Relaxed structures from a DFT study of these cases:
- an O vacancy with added H near the interface of amorphous La2O3 on amorphous HfO2
- an O vacancy near the interface of amorphous La2O3 on amorphous HfO2

They can include metastable forms and reference structures, such as a clean host or a free molecule. Learned potentials proposed many of the starting structures, and made any amorphous part.

A periodic cell (HHf40La36O133, charge +3), relaxed in r2SCAN:
210
Lattice="11 0 0 0 11 0 0 0 24.8596" pbc="T T T"
La 1.981 9.282 0.008
Hf 9.622 7.176 0.249
O 4.452 6.224 0.284
O 8.267 2.249 0.352
La 1.157 4.833 0.424
O 0.561 7.475 0.676
O 0.74 10.899 0.921
La 7.635 10.624 0.951
La 4.464 2.038 1.055
La 7.532 4.446 1.367
O 5.972 8.65 1.537
O 8.981 8.583 1.478
O 0.263 3.031 1.563
O 9.495 5.692 1.649
O 2.869 8.607 2.005
O 5.967 0.655 2.313
O 4.123 3.727 2.531
La 3.942 6.088 2.772
O 1.462 5.694 2.889
O 6.336 5.854 2.947
La 0.704 0.791 3.006
La 0.653 7.926 3.042
La 4.553 9.794 3.161
La 7.753 7.724 3.329
O 9.371 0.297 3.351
O 8.022 3.553 3.468
O 3.148 0.687 3.609
La 10.501 4.26 3.568
La 7.475 1.327 4.08
O 9.804 7.618 4.449
O 0.86 9.88 4.423
O 6.841 9.573 4.49
O 0.91 2.629 4.565
La 3.401 2.844 4.601
O 4.02 8.179 4.874
La 6.437 4.674 5.008
O 4.055 5.129 5.015
O 5.742 2.493 5.624
La 9.713 10.025 5.57
O 7.278 6.691 5.673
O 9.925 4.231 5.849
La 2.547 10.591 6.015
O 8.514 0.966 6.223
La 5.843 8.459 6.333
La 9.506 6.385 6.619
La 2.807 6.528 6.599
O 2.648 1.869 6.708
La 0.272 2.556 6.807
O 0.651 7.117 6.914
O 4.998 10.555 7.043
O 0.403 10.854 7.098
La 6.632 1.159 7.506
O 9.042 8.7 7.528
O 2.824 8.8 7.545
O 1.535 4.173 7.97
O 4.295 5.516 8.077
La 3.77 3.244 8.32
La 0.52 8.845 8.432
O 5.763 8.108 8.801
O 9.202 6.085 9.03
O 6.461 2.881 9.151
La 4.109 9.821 9.172
La 7.981 8.179 9.523
O 4.083 1.122 9.582
O 7.27 10.967 9.585
La 0.87 5.098 10.014
O 2.046 7.152 9.974
O 1.834 10.327 9.98
La 8.094 4.38 10.08
La 4.548 6.502 10.113
O 10.259 3.148 10.331
La 9.378 0.323 10.536
O 2.929 3.728 10.505
O 10.074 9.1 10.497
La 2.035 1.342 10.921
La 5.91 1.35 11.038
O 6.918 6.348 11.064
O 4.101 8.585 11.559
La 1.499 8.722 11.7
O 6.166 3.587 12.015
O 8.208 1.685 12.205
O 8.018 9.965 12.246
O 10.969 0.846 12.27
O 10.955 7.028 12.345
O 3.815 1.47 12.361
H 6.948 3.11 12.374
O 1.214 4.682 12.494
O 8.501 4.756 12.453
O 4.607 5.866 12.505
La 10.182 3.184 12.814
La 3.457 3.83 12.906
La 8.948 7.972 12.929
Hf 6.698 5.433 13.023
Hf 4.375 7.741 13.343
O 2.116 10.655 13.262
O 2.37 7.525 13.638
Hf 8.142 0.315 13.695
O 6.078 0.907 13.692
O 6.445 7.436 13.668
Hf 0.895 6.171 13.876
Hf 3.881 0.369 14.089
Hf 0.484 0.414 14.239
O 9.925 9.871 14.207
O 1.289 2.277 14.503
O 4.528 9.472 14.498
O 9.68 1.522 14.572
O 5.586 4.283 14.56
O 10.685 4.595 14.711
O 7.883 5.866 14.85
O 2.533 5.006 14.895
O 4.063 2.147 15.028
O 10.323 7.271 14.982
Hf 6.157 2.301 15.284
O 4.593 7.03 15.453
O 7.677 9.069 15.496
O 7.627 0.793 15.696
Hf 6.683 7.252 15.789
Hf 1.184 3.692 15.93
O 2.759 10.863 15.907
O 7.999 3.315 16.052
Hf 4.239 4.905 16.146
Hf 9.447 5.48 16.091
Hf 9.712 8.934 16.116
O 0.025 0.027 16.269
O 5.294 0.479 16.427
Hf 3.917 9.019 16.419
Hf 9.334 1.484 16.758
O 0.468 5.684 16.826
O 2.91 3.489 16.936
O 5.385 3.132 17.012
O 8.683 7.22 17.011
O 10.73 2.961 17.138
Hf 6.837 10.371 17.068
O 2.209 8.343 17.155
O 5.747 8.576 17.208
Hf 3.727 1.615 17.263
O 6.009 5.641 17.261
O 8.826 10.454 17.466
O 3.417 6.069 17.609
Hf 1.471 10.337 17.595
O 10.864 8.95 17.78
Hf 7.15 3.782 17.898
O 8.836 4.925 18.013
O 1.838 1.38 18.05
O 7.861 1.865 18.195
O 3.577 10.316 18.183
Hf 1.455 6.569 18.304
O 10.096 1.105 19.02
O 1.435 4.545 19.009
Hf 4.858 6.261 19.002
O 6.274 10.38 19.002
O 4.571 1.71 19.173
Hf 0.581 2.675 19.177
Hf 8.917 6.542 19.209
O 8.491 8.518 19.22
Hf 9.855 10.05 19.331
O 10.883 6.957 19.628
O 0.935 10.397 19.573
O 6.87 6.514 19.698
O 4.444 4.561 19.848
O 7.04 3.466 19.878
O 4.799 7.995 20.045
Hf 4.477 10.799 19.954
O 2.756 6.657 20.068
Hf 6.704 8.657 20.155
Hf 8.434 1.895 20.343
O 9.949 3.322 20.302
O 1.717 2.633 20.846
Hf 5.248 2.867 20.809
Hf 2.442 4.703 20.843
O 8.504 10.806 20.778
O 3.143 9.665 21.098
O 10.36 9.147 21.215
O 9.079 5.901 21.261
O 5.745 9.986 21.406
O 0.65 5.238 21.494
Hf 1.226 9.985 21.478
O 6.707 1.694 21.633
O 4.123 1.076 21.663
Hf 3.625 7.693 21.821
O 7.579 8.001 21.805
Hf 10.835 7.06 21.922
O 3.719 3.519 22.057
Hf 10.127 4.072 22.279
O 6.099 4.282 22.277
O 9.093 2.227 22.401
Hf 7.346 5.979 22.436
O 1.553 8.158 22.412
Hf 8.566 9.636 22.544
O 2.995 5.891 22.565
O 1.111 0.444 22.739
O 5.382 6.744 22.66
Hf 2.459 2.065 22.86
Hf 5.026 10.778 23.125
O 9.711 8.149 23.323
O 0.647 3.156 23.368
O 8.379 4.441 23.391
Hf 7.273 2.608 23.459
Hf 4.486 4.83 23.606
O 10.585 5.786 23.632
O 4.134 8.888 23.622
O 6.736 9.502 23.826
O 9.103 10.772 24.001
O 3.389 0.64 24.146
O 6.088 1.032 24.222
O 3.059 3.488 24.434
O 7.443 6.688 24.407
La 10.475 1.502 24.604
Hf 5.71 7.814 24.612
O 5.842 3.664 24.719

A periodic cell (HHf40La36O133, charge +3), relaxed in r2SCAN:
210
Lattice="11 0 0 0 11 0 0 0 24.8596" pbc="T T T"
La 1.999 9.249 0.048
O 4.445 6.226 0.286
Hf 9.642 7.163 0.27
O 8.281 2.23 0.365
La 1.165 4.802 0.457
O 0.569 7.465 0.72
O 0.769 10.887 0.943
La 4.472 2.029 1.03
La 7.633 10.592 0.955
La 7.563 4.431 1.376
O 8.956 8.548 1.494
O 5.968 8.642 1.541
O 0.285 3.001 1.573
O 9.542 5.644 1.63
O 2.866 8.593 2.037
O 5.947 0.632 2.317
O 3.987 3.703 2.481
La 3.948 6.061 2.803
La 0.686 0.737 3.048
O 1.464 5.698 2.989
O 6.342 5.8 2.976
La 0.647 7.907 3.112
La 4.565 9.755 3.22
O 9.358 0.197 3.357
La 7.727 7.713 3.378
O 8.049 3.515 3.471
La 10.516 4.246 3.585
O 3.117 0.59 3.724
La 7.49 1.288 4.059
O 9.76 7.605 4.468
O 6.745 9.474 4.549
O 0.829 9.863 4.501
O 0.913 2.586 4.581
La 3.409 2.791 4.577
O 3.975 8.047 4.849
La 6.48 4.625 5.038
O 4.108 5.034 5.022
O 5.733 2.427 5.546
La 9.698 9.97 5.643
O 9.964 4.245 5.833
O 7.282 6.642 5.753
La 2.532 10.578 6.072
O 8.47 0.896 6.201
La 5.73 8.298 6.423
La 2.709 6.466 6.496
O 2.675 1.868 6.747
La 9.503 6.35 6.706
La 0.36 2.613 6.823
O 0.591 7.264 6.758
O 4.989 10.473 7.021
O 0.36 10.884 7.178
La 6.572 1.118 7.449
O 2.881 8.739 7.588
O 1.684 4.382 7.724
O 9.049 8.639 7.682
O 4.37 5.709 7.969
La 3.939 3.384 8.191
La 0.54 8.826 8.438
O 6.398 3.091 8.807
O 9.634 5.497 9.023
O 5.762 8.136 8.952
La 4.137 9.874 9.207
O 4.265 1.216 9.476
O 7.4 10.994 9.506
La 7.903 8.645 9.693
La 0.875 5.037 9.856
O 1.851 10.378 9.948
La 7.84 4.486 10.012
O 1.956 7.15 9.96
La 4.283 6.546 10.071
La 9.684 0.617 10.184
O 0.262 2.568 10.291
O 3.096 3.935 10.352
O 10.127 9.256 10.485
La 2.265 1.442 10.729
O 8.464 2.378 10.94
La 6.138 1.659 10.997
O 7.432 6.57 11.414
O 3.965 8.662 11.525
O 5.896 4.029 11.636
La 1.337 8.791 11.675
O 4.028 1.44 12.327
O 7.869 10.062 12.339
O 1.22 4.737 12.421
O 10.822 7.057 12.38
O 4.508 6.042 12.481
O 10.25 0.756 12.561
H 7.836 3.406 12.638
La 10.389 3.185 12.657
La 3.55 3.897 12.783
O 8.274 4.272 12.752
Hf 6.548 5.477 12.969
La 8.774 7.983 13.026
O 1.853 10.843 13.088
Hf 4.273 7.871 13.319
O 6.945 1.75 13.39
O 2.262 7.655 13.643
Hf 8.456 0.37 13.661
O 6.294 7.488 13.727
Hf 0.852 6.221 13.85
Hf 3.562 0.436 14.014
Hf 0.397 0.471 14.41
O 1.414 2.278 14.363
O 4.449 9.673 14.392
O 9.906 9.899 14.42
O 5.53 4.393 14.522
O 10.666 4.578 14.63
O 9.805 1.748 14.743
O 2.514 5.029 14.837
O 7.901 5.981 14.764
O 4.225 2.113 14.9
O 10.318 7.242 15.015
Hf 6.292 2.317 15.221
O 4.465 7.178 15.459
O 7.701 0.731 15.621
O 7.66 8.987 15.57
Hf 1.165 3.696 15.845
Hf 6.585 7.235 15.787
O 2.632 10.899 15.848
O 7.982 3.404 16.064
Hf 4.194 4.896 16.099
Hf 9.385 5.394 16.051
Hf 9.667 8.798 16.214
O 0.069 0.211 16.41
O 5.366 0.531 16.406
Hf 3.897 9.075 16.36
Hf 9.348 1.513 16.829
O 2.894 3.438 16.815
O 0.454 5.645 16.789
O 5.368 3.189 16.974
O 8.691 7.129 17.048
Hf 6.858 10.367 17.049
O 10.774 2.991 17.152
O 5.967 5.681 17.206
O 2.251 8.386 17.207
O 5.695 8.616 17.184
Hf 3.814 1.644 17.27
O 8.839 10.449 17.481
O 3.379 6.021 17.585
Hf 1.493 10.386 17.65
O 10.895 8.973 17.792
Hf 7.096 3.8 17.93
O 8.823 4.877 18.023
O 1.923 1.412 18.124
O 3.615 10.405 18.121
O 7.806 1.879 18.181
Hf 1.443 6.544 18.271
O 10.072 1.14 19.012
O 1.465 4.539 19
Hf 4.821 6.281 18.972
O 6.296 10.366 18.994
O 4.646 1.731 19.164
Hf 0.612 2.686 19.173
Hf 8.919 6.502 19.209
O 8.518 8.5 19.214
Hf 9.847 10.063 19.346
O 6.857 6.515 19.633
O 10.887 6.927 19.608
O 0.911 10.453 19.606
O 4.481 4.567 19.828
O 7.076 3.486 19.912
Hf 4.504 10.809 19.944
O 2.773 6.656 20.04
O 4.806 8.001 20.038
Hf 6.718 8.64 20.139
O 9.975 3.328 20.32
Hf 8.455 1.915 20.359
Hf 5.275 2.878 20.826
Hf 2.464 4.713 20.839
O 8.525 10.813 20.793
O 1.732 2.653 20.862
O 3.141 9.671 21.055
O 10.372 9.13 21.217
O 9.085 5.889 21.274
O 5.753 9.978 21.395
O 0.671 5.236 21.494
Hf 1.233 9.983 21.494
O 4.143 1.077 21.642
O 6.722 1.694 21.644
Hf 3.644 7.704 21.814
O 7.589 7.986 21.791
Hf 10.847 7.051 21.925
O 3.742 3.526 22.052
Hf 10.149 4.069 22.295
O 6.122 4.284 22.297
O 9.105 2.225 22.408
O 1.57 8.153 22.411
O 3.023 5.899 22.544
Hf 7.366 5.977 22.47
Hf 8.574 9.619 22.551
O 1.122 0.447 22.747
O 5.401 6.746 22.667
Hf 2.466 2.076 22.851
Hf 5.041 10.779 23.114
O 9.711 8.125 23.33
O 0.656 3.148 23.389
O 8.404 4.434 23.42
Hf 7.294 2.602 23.475
Hf 4.497 4.834 23.612
O 10.62 5.783 23.637
O 4.14 8.892 23.61
O 6.745 9.489 23.819
O 9.118 10.748 24.012
O 3.411 0.65 24.127
O 6.107 1.022 24.22
O 3.067 3.489 24.415
O 7.444 6.678 24.43
La 10.497 1.477 24.621
Hf 5.709 7.808 24.62
O 5.853 3.661 24.733

A periodic cell (HHf40La36O133, charge +2, net moment 1 μB), relaxed in r2SCAN:
210
Lattice="11 0 0 0 11 0 0 0 24.8596" pbc="T T T"
La 1.978 9.283 0.035
O 4.439 6.223 0.299
Hf 9.638 7.183 0.291
O 8.267 2.237 0.363
La 1.155 4.835 0.428
O 0.552 7.511 0.771
La 7.627 10.624 0.916
O 0.717 10.9 0.896
La 4.447 1.993 1.112
La 7.543 4.441 1.389
O 8.877 8.581 1.441
O 0.295 3.026 1.557
O 9.537 5.649 1.629
O 5.919 8.651 1.561
O 2.884 8.632 2.026
O 6.045 0.639 2.326
O 4.25 3.755 2.531
La 4.02 6.062 2.774
La 0.782 0.808 2.984
O 1.529 5.686 2.957
O 6.407 5.865 2.998
O 3.259 0.863 3.234
La 0.802 7.93 3.175
La 4.567 9.82 3.201
O 9.454 0.219 3.404
La 7.746 7.802 3.382
O 8.091 3.53 3.486
La 10.554 4.245 3.583
La 7.567 1.288 4.075
O 9.811 7.771 4.424
O 1.085 9.97 4.449
O 0.992 2.631 4.546
La 3.478 2.812 4.58
O 6.701 9.526 4.561
O 3.945 8.213 4.947
La 6.529 4.641 5.035
O 4.146 5.096 5.015
O 5.81 2.426 5.548
La 9.899 10.053 5.632
O 7.344 6.674 5.742
O 10.021 4.32 5.865
O 8.652 0.981 6.228
La 2.672 10.463 6.183
La 2.763 6.408 6.536
La 5.773 8.318 6.459
La 9.609 6.506 6.586
O 0.731 7.477 6.561
O 2.755 1.858 6.724
La 0.395 2.601 6.851
O 5.086 10.471 7.131
O 0.605 10.775 7.17
La 6.724 1.105 7.475
O 9.083 8.8 7.561
O 1.643 4.447 7.755
O 3.117 8.594 7.786
O 4.442 5.565 8.012
La 3.884 3.285 8.303
La 0.692 8.794 8.504
O 6.473 2.981 8.855
O 9.389 6.21 8.974
O 5.939 8.008 9.057
O 0.238 2.249 9.422
La 4.374 9.869 9.364
O 7.368 0.06 9.591
O 4.229 1.213 9.62
La 8.161 8.457 9.585
La 7.808 4.666 9.773
La 0.683 4.968 9.958
La 4.121 6.531 10.028
O 1.818 7.046 10
O 2.07 10.24 10.012
La 9.546 0.625 10.389
O 2.945 3.965 10.418
O 10.25 9.396 10.412
O 9.661 3.483 10.525
La 2.101 1.308 10.845
La 6.044 1.685 11.12
O 6.147 3.955 11.534
O 3.978 8.546 11.555
O 7.831 6.11 11.694
La 1.386 8.786 11.774
O 8.295 1.473 12.197
O 0.053 1.099 12.294
O 7.872 9.774 12.33
O 3.866 1.625 12.383
O 4.583 5.902 12.397
O 10.853 7.036 12.36
O 1.036 4.611 12.461
La 3.294 3.91 12.822
La 9.974 3.153 12.926
Hf 6.53 5.282 13.007
La 8.775 7.836 13.073
O 2.12 10.732 13.201
Hf 4.296 7.726 13.345
H 7.416 3.484 13.645
O 2.29 7.469 13.598
Hf 8.101 0.17 13.693
O 6.083 0.919 13.654
O 6.316 7.342 13.706
Hf 0.785 6.163 13.86
Hf 3.927 0.408 14.052
O 9.966 9.889 14.209
Hf 0.517 0.471 14.27
O 4.451 9.464 14.417
O 5.353 4.381 14.527
O 9.631 1.482 14.6
O 1.265 2.322 14.589
O 10.618 4.579 14.736
O 7.905 5.848 14.764
O 2.444 5.028 14.894
O 10.324 7.254 15.023
O 4.168 2.093 15.074
Hf 6.279 2.514 15.057
O 7.661 9.053 15.448
O 4.506 7.068 15.479
O 7.511 0.869 15.732
Hf 6.626 7.199 15.78
O 2.651 10.896 15.842
Hf 1.157 3.726 16.001
O 8.075 3.421 16.096
Hf 4.154 4.935 16.148
Hf 9.376 5.421 16.143
Hf 9.711 8.923 16.101
O 10.995 0.072 16.295
O 5.097 0.074 16.396
Hf 3.957 9.118 16.399
Hf 9.314 1.474 16.759
O 5.474 3.035 16.915
O 2.936 3.473 16.911
O 0.406 5.686 16.87
O 8.617 7.192 16.991
Hf 6.821 10.332 17.039
Hf 3.769 1.57 17.206
O 10.691 2.965 17.173
O 5.954 5.607 17.224
O 2.247 8.399 17.186
O 5.761 8.512 17.216
O 8.821 10.452 17.445
O 3.353 6.069 17.629
Hf 1.461 10.359 17.583
O 10.861 8.925 17.758
Hf 7.12 3.738 17.921
O 1.858 1.416 18.035
O 8.795 4.92 18.08
O 7.878 1.87 18.228
O 3.514 10.375 18.221
Hf 1.421 6.627 18.3
O 10.1 1.094 19.049
O 1.425 4.544 19.003
Hf 4.827 6.284 18.986
O 6.246 10.375 18.974
O 4.615 1.73 19.145
Hf 0.586 2.668 19.183
Hf 8.888 6.541 19.235
O 8.475 8.524 19.202
Hf 9.845 10.044 19.325
O 0.921 10.378 19.57
O 6.838 6.532 19.656
O 10.861 6.976 19.651
O 4.447 4.579 19.842
O 7.043 3.472 19.909
Hf 4.467 10.829 19.951
O 2.727 6.673 20.073
O 4.778 7.998 20.061
Hf 6.684 8.666 20.136
O 9.955 3.317 20.321
Hf 8.438 1.896 20.36
Hf 5.248 2.878 20.815
Hf 2.431 4.715 20.835
O 8.487 10.796 20.768
O 1.725 2.642 20.852
O 3.142 9.689 21.124
O 10.345 9.152 21.227
O 9.062 5.897 21.279
O 5.743 9.999 21.396
O 0.641 5.243 21.496
Hf 1.219 9.994 21.479
O 6.701 1.699 21.649
O 4.123 1.099 21.654
Hf 3.617 7.697 21.835
O 7.562 7.99 21.784
Hf 10.831 7.065 21.933
O 3.716 3.537 22.061
Hf 10.121 4.078 22.287
O 6.101 4.288 22.29
O 9.088 2.234 22.415
O 1.542 8.17 22.426
Hf 7.34 5.984 22.475
Hf 8.558 9.62 22.531
O 2.99 5.897 22.573
O 1.099 0.468 22.72
O 5.376 6.746 22.68
Hf 2.461 2.077 22.864
Hf 5.014 10.778 23.117
O 9.687 8.128 23.335
O 0.649 3.17 23.375
O 8.385 4.442 23.416
Hf 7.263 2.61 23.477
Hf 4.486 4.821 23.623
O 10.607 5.8 23.649
O 4.126 8.888 23.628
O 6.72 9.492 23.82
O 9.098 10.779 23.965
O 3.378 0.636 24.129
O 6.074 1.026 24.227
O 7.422 6.679 24.433
O 3.063 3.483 24.451
La 10.473 1.501 24.593
Hf 5.698 7.816 24.63
O 5.854 3.67 24.729

A periodic cell (HHf40La36O133, charge +2, net moment 1 μB), relaxed in r2SCAN:
210
Lattice="11 0 0 0 11 0 0 0 24.8596" pbc="T T T"
La 1.973 9.264 0.05
O 4.443 6.222 0.3
Hf 9.635 7.177 0.298
O 8.27 2.239 0.36
La 1.143 4.829 0.449
O 0.549 7.495 0.788
La 7.632 10.623 0.924
O 0.703 10.885 0.886
La 4.455 1.987 1.119
La 7.542 4.428 1.398
O 8.873 8.582 1.438
O 0.289 3.005 1.554
O 9.532 5.641 1.633
O 5.92 8.651 1.564
O 2.884 8.61 2.031
O 6.051 0.631 2.337
O 4.32 3.738 2.549
La 4.02 6.054 2.77
O 1.541 5.641 2.942
La 0.774 0.784 2.981
O 6.405 5.866 2.99
O 3.256 0.851 3.211
La 0.806 7.891 3.199
La 4.569 9.806 3.203
O 9.437 0.219 3.418
La 7.747 7.788 3.375
O 8.083 3.514 3.496
La 10.555 4.205 3.608
La 7.559 1.275 4.092
O 9.804 7.749 4.42
O 1.061 9.939 4.427
O 1.009 2.595 4.533
La 3.462 2.793 4.572
O 6.693 9.494 4.557
O 3.925 8.19 4.929
La 6.507 4.636 5.018
O 4.133 5.087 5.007
O 5.799 2.439 5.606
La 9.872 10.01 5.637
O 7.347 6.644 5.746
O 10.055 4.29 5.87
La 2.642 10.399 6.16
O 8.578 0.913 6.257
La 2.744 6.376 6.524
O 0.719 7.463 6.52
La 5.762 8.27 6.454
La 9.612 6.459 6.591
O 2.783 1.8 6.695
La 0.46 2.533 6.899
O 5.079 10.426 7.104
O 0.581 10.714 7.138
La 6.652 1.108 7.468
O 9.114 8.746 7.613
O 1.73 4.419 7.722
O 3.082 8.537 7.76
O 4.476 5.553 8.001
La 3.88 3.289 8.278
La 0.618 8.743 8.51
O 6.505 2.919 9.042
O 9.614 6.003 8.951
O 5.92 8.026 9.034
O 0.477 2.193 9.341
La 4.298 9.793 9.31
O 7.405 0.017 9.564
O 4.247 1.149 9.553
La 8.071 8.7 9.64
La 7.857 4.74 9.799
La 0.615 4.878 9.926
La 4.045 6.497 10.015
O 1.775 7.022 10.002
O 2.043 10.189 9.978
La 9.679 0.865 10.298
O 3.108 4.031 10.432
O 10.211 9.528 10.427
O 9.529 3.629 10.71
La 2.115 1.307 10.754
La 6.045 1.473 11.031
O 3.96 8.552 11.555
O 7.701 6.235 11.665
La 1.362 8.809 11.757
O 6.376 3.742 11.87
O 8.289 1.498 12.174
O 0.072 1.154 12.263
O 3.869 1.61 12.36
O 4.656 5.909 12.399
O 10.835 7.058 12.368
O 7.74 9.793 12.355
H 7.018 3.309 12.512
O 1.081 4.635 12.465
La 3.326 3.893 12.831
La 9.991 3.207 12.947
Hf 6.564 5.472 13.131
La 8.794 7.922 13.061
O 2.102 10.72 13.22
Hf 4.282 7.761 13.342
O 2.295 7.49 13.591
Hf 8.089 0.212 13.674
O 6.067 0.929 13.663
Hf 0.799 6.18 13.845
O 6.316 7.44 13.766
Hf 3.907 0.429 14.04
Hf 0.502 0.499 14.235
O 9.935 9.922 14.161
O 4.436 9.488 14.421
O 5.42 4.384 14.545
O 9.637 1.506 14.6
O 1.272 2.332 14.603
O 10.64 4.625 14.748
O 7.916 5.906 14.753
O 2.47 5.044 14.896
O 10.333 7.298 15.032
O 4.141 2.122 15.066
Hf 6.244 2.48 15.105
O 4.519 7.088 15.496
O 7.676 9.092 15.486
O 7.53 0.885 15.728
Hf 6.641 7.261 15.842
O 2.675 10.917 15.87
Hf 1.171 3.748 16.003
O 8.066 3.457 16.07
Hf 9.728 8.974 16.097
Hf 4.172 4.955 16.153
Hf 9.399 5.464 16.154
O 10.995 0.034 16.259
O 5.119 0.131 16.409
Hf 3.956 9.151 16.408
Hf 9.327 1.492 16.749
O 5.46 3.06 16.942
O 2.939 3.495 16.923
O 0.405 5.708 16.885
O 8.615 7.215 17
Hf 6.834 10.378 17.064
Hf 3.754 1.586 17.218
O 10.699 2.979 17.166
O 5.971 5.636 17.237
O 2.255 8.414 17.189
O 5.764 8.559 17.237
O 8.834 10.483 17.459
O 3.363 6.079 17.636
Hf 1.461 10.367 17.589
O 10.863 8.939 17.768
Hf 7.132 3.764 17.913
O 1.844 1.426 18.032
O 8.812 4.941 18.079
O 7.885 1.889 18.207
O 3.518 10.388 18.231
Hf 1.429 6.64 18.316
O 1.426 4.562 19.008
Hf 4.828 6.293 19.002
O 6.254 10.404 18.995
O 10.107 1.108 19.053
O 4.598 1.741 19.155
Hf 0.584 2.687 19.189
Hf 8.894 6.558 19.247
O 8.477 8.54 19.207
Hf 9.851 10.058 19.337
O 0.928 10.387 19.578
O 6.842 6.545 19.661
O 10.867 6.992 19.659
O 7.042 3.48 19.898
O 4.444 4.59 19.854
Hf 4.468 10.842 19.964
O 2.733 6.685 20.079
O 4.782 8.012 20.067
Hf 6.686 8.68 20.145
O 9.953 3.336 20.318
Hf 8.44 1.908 20.36
Hf 5.25 2.889 20.818
Hf 2.433 4.723 20.845
O 8.492 10.808 20.774
O 1.725 2.655 20.852
O 3.147 9.699 21.137
O 10.348 9.162 21.236
O 9.065 5.908 21.282
O 5.746 10.006 21.408
O 0.643 5.255 21.5
Hf 1.223 10.001 21.488
O 6.706 1.71 21.643
O 4.128 1.107 21.664
Hf 3.622 7.705 21.846
O 7.567 7.997 21.787
Hf 10.832 7.075 21.945
O 3.716 3.541 22.067
Hf 10.125 4.085 22.29
O 6.101 4.296 22.286
O 9.094 2.24 22.407
O 1.545 8.175 22.434
Hf 7.341 5.988 22.477
Hf 8.56 9.627 22.537
O 2.994 5.904 22.576
O 1.098 0.482 22.717
O 5.379 6.753 22.681
Hf 2.465 2.083 22.873
Hf 5.01 10.778 23.128
O 9.693 8.14 23.347
O 0.652 3.177 23.376
O 8.386 4.444 23.411
Hf 7.266 2.611 23.477
Hf 4.487 4.821 23.63
O 4.125 8.887 23.638
O 10.603 5.804 23.652
O 6.721 9.491 23.826
O 9.089 10.792 23.965
O 3.374 0.64 24.134
O 6.075 1.027 24.228
O 7.425 6.679 24.433
O 3.066 3.488 24.462
La 10.478 1.502 24.59
Hf 5.703 7.817 24.634
O 5.859 3.67 24.722
